Calculated properties

TlAgCd2F8 (space group Pmmm) by DFT (r2SCAN) → calculated VBM–CBM gap 0.0 eV
Fr2LiCeBr6 (space group Fm-3m) by hybrid DFT (HSE06) → calculated VBM–CBM gap 4.8 eV
WRh8 (space group I4/mmm) by DFT (r2SCAN) (remark: metallic, and in good metals electrons carry most of the heat) → K/μ 1.78, longitudinal sound velocity 6.14 km s⁻¹, transverse wave speed c_T 3.48 km s⁻¹, average acoustic velocity 3.87 km s⁻¹, Θ_D 479 K, minimum lattice thermal conductivity 1.3 W/mK
HfNiZn11 (space group C2/m) by DFT (r2SCAN) → reflectance (λ = 450 nm) 55 %, reflectance (λ = 550 nm) 55 %, reflectance (λ = 633 nm) 55 %, reflectance (λ = 650 nm) 55 %
KBa2Bi2O7 (space group I4mm) by DFT (r2SCAN) → unscreened free-electron (Drude) plasma energy 2.58 eV, smallest eigenvalue of the unscreened plasma frequency tensor 0.24 eV, ħω of the lowest plasmon 1.47 eV, interband threshold energy E_ib 2.59 eV, width of the transparent region above the plasmon frequency 1.13 eV, solar absorptance of an opaque sample 65 %
ScVRu (space group Cmcm) by DFT (r2SCAN) → mean Sc Bader volume 10.3 Å³, mean V Bader volume 13.9 Å³, mean Ru Bader volume 23.2 Å³
Ba6NiAgAu2 (space group R3) by DFT (r2SCAN) → average Ba Bader charge 0.99 e, average Ni Bader charge -1.61 e, average Ag Bader charge -1.28 e, average Au Bader charge -1.52 e
YSc2SnN (space group P4/mmm) by DFT (r2SCAN) → ρ × λ (worst axis) 14.1 ×10⁻¹⁶ Ω m²
Ba2Ni3Ga5 (space group Ibam) by DFT (r2SCAN) → reflectance (λ = 450 nm) 45 %, reflectance (λ = 550 nm) 50 %, reflectance (λ = 633 nm) 56 %, reflectance (λ = 650 nm) 57 %
C12H26Cl2N2O4Pd (space group P-1) by r2SCAN+rVV10 → electron mass 2° off the [1−10] direction 5.0 m0, electron mass 12° off the [110] direction 20 m0
Zr3P2 (space group Pnma) by DFT (r2SCAN) → Zr 4d PDOS per atom integrated over occupied states 3.1, occupied Zr 4d band centre relative to E_F -2.44 eV, P 3p PDOS per atom integrated over occupied states 3.8, occupied P 3p band centre relative to E_F -3.99 eV
Hf3SnN2 (space group P63/mmc) by DFT (r2SCAN) → Drude plasma frequency 3.80 eV, square root of the mean-square Fermi velocity 5.79 ×10⁵ m/s, bulk resistivity × electron mean free path 20.5 ×10⁻¹⁶ Ω m², min. plasma freq. 3.37 eV, largest principal value of ω_p 3.99 eV, electrical resistivity times electron mean free path (ρ·λ) for transport along the best axis 19.1 ×10⁻¹⁶ Ω m²